Calculated properties

## ε-NbN [P63/mmc]
r2SCAN meta-GGA results
reflectivity at 450 nm: 69 %
reflectivity at 550 nm: 73 %
reflectivity at 633 nm: 75 %
reflectivity at 650 nm: 76 %

## monoclinic Pt₂ZnSi₂ [No. 12]
r2SCAN meta-GGA results
reflectivity at 450 nm: 46 %
reflectivity at 550 nm: 50 %
reflectivity at 633 nm: 48 %
reflectivity at 650 nm: 48 %

## orthorhombic Ti₅TaRu₆ [No. 71]
r2SCAN meta-GGA results
reflectivity at 450 nm: 64 %
reflectivity at 550 nm: 58 %
reflectivity at 633 nm: 57 %
reflectivity at 650 nm: 56 %

## monoclinic SnAsN [No. 14]
r2SCAN+rVV10 results
reflectivity at 450 nm: 57 %
reflectivity at 550 nm: 55 %
reflectivity at 633 nm: 50 %
reflectivity at 650 nm: 49 %

## cubic La₄AsSe₃ [No. 221]
r2SCAN+rVV10 results
reflectivity at 450 nm: 19 %
reflectivity at 550 nm: 20 %
reflectivity at 633 nm: 13 %
reflectivity at 650 nm: 11 %

## tetragonal Ba₄CuZn [No. 123]
r2SCAN+rVV10 results
reflectivity at 450 nm: 43 %
reflectivity at 550 nm: 47 %
reflectivity at 633 nm: 53 %
reflectivity at 650 nm: 54 %

## tetragonal PtInSb [No. 129]
r2SCAN meta-GGA results
reflectivity at 450 nm: 53 %
reflectivity at 550 nm: 47 %
reflectivity at 633 nm: 52 %
reflectivity at 650 nm: 53 %

## rhombohedral Sb₄Se₃ [No. 166]
r2SCAN+rVV10 results
reflectivity at 450 nm: 60 %
reflectivity at 550 nm: 62 %
reflectivity at 633 nm: 58 %
reflectivity at 650 nm: 57 %

## rhombohedral ScZrZn₁₇ [No. 160]
r2SCAN meta-GGA results
reflectivity at 450 nm: 58 %
reflectivity at 550 nm: 56 %
reflectivity at 633 nm: 57 %
reflectivity at 650 nm: 57 %

## tetragonal Sc₂FeAuC [No. 123]
r2SCAN meta-GGA results
reflectivity at 450 nm: 43 %
reflectivity at 550 nm: 47 %
reflectivity at 633 nm: 44 %
reflectivity at 650 nm: 44 %

## cubic U₄Re₇Si₆ [No. 229]
r2SCAN meta-GGA results
reflectivity at 450 nm: 56 %
reflectivity at 550 nm: 56 %
reflectivity at 633 nm: 57 %
reflectivity at 650 nm: 56 %

## MgCu2Zn3 [Cmcm]
r2SCAN meta-GGA results
reflectivity at 450 nm: 75 %
reflectivity at 550 nm: 80 %
reflectivity at 633 nm: 78 %
reflectivity at 650 nm: 78 %

## cubic ZrPtCu₄ [No. 216]
r2SCAN meta-GGA results
reflectivity at 450 nm: 53 %
reflectivity at 550 nm: 58 %
reflectivity at 633 nm: 46 %
reflectivity at 650 nm: 43 %

## tetragonal YSc₅Ni₄ [No. 123]
r2SCAN meta-GGA results
reflectivity at 450 nm: 36 %
reflectivity at 550 nm: 39 %
reflectivity at 633 nm: 46 %
reflectivity at 650 nm: 48 %

## orthorhombic Mg₂Zn₂In [No. 65]
r2SCAN meta-GGA results
reflectivity at 450 nm: 82 %
reflectivity at 550 nm: 80 %
reflectivity at 633 nm: 77 %
reflectivity at 650 nm: 77 %

## hexagonal Ti₆InAl [No. 187]
r2SCAN meta-GGA results
reflectivity at 450 nm: 53 %
reflectivity at 550 nm: 53 %
reflectivity at 633 nm: 56 %
reflectivity at 650 nm: 54 %

## ScPd2Ge [Cmcm]
r2SCAN meta-GGA results
reflectivity at 450 nm: 48 %
reflectivity at 550 nm: 49 %
reflectivity at 633 nm: 49 %
reflectivity at 650 nm: 49 %

## Re3N [P-6m2]
r2SCAN meta-GGA results
reflectivity at 450 nm: 49 %
reflectivity at 550 nm: 53 %
reflectivity at 633 nm: 49 %
reflectivity at 650 nm: 50 %

## monoclinic Cu₃Zn₇ [No. 12]
r2SCAN meta-GGA results
reflectivity at 450 nm: 73 %
reflectivity at 550 nm: 73 %
reflectivity at 633 nm: 74 %
reflectivity at 650 nm: 74 %

## rhombohedral MgRh₃Ge₇ [No. 167]
r2SCAN meta-GGA results
reflectivity at 450 nm: 51 %
reflectivity at 550 nm: 52 %
reflectivity at 633 nm: 54 %
reflectivity at 650 nm: 54 %

## monoclinic BaRhSn [No. 12]
r2SCAN meta-GGA results
reflectivity at 450 nm: 41 %
reflectivity at 550 nm: 47 %
reflectivity at 633 nm: 52 %
reflectivity at 650 nm: 52 %

## cubic ScNbMo₄ [No. 216]
r2SCAN meta-GGA results
reflectivity at 450 nm: 64 %
reflectivity at 550 nm: 67 %
reflectivity at 633 nm: 65 %
reflectivity at 650 nm: 65 %

## LaMg2Pd4Al [R-3m]
r2SCAN meta-GGA results
reflectivity at 450 nm: 52 %
reflectivity at 550 nm: 58 %
reflectivity at 633 nm: 68 %
reflectivity at 650 nm: 69 %

## monoclinic AgTa₂Te₄ [No. 6]
r2SCAN+rVV10 results
reflectivity at 450 nm: 38 %
reflectivity at 550 nm: 34 %
reflectivity at 633 nm: 38 %
reflectivity at 650 nm: 38 %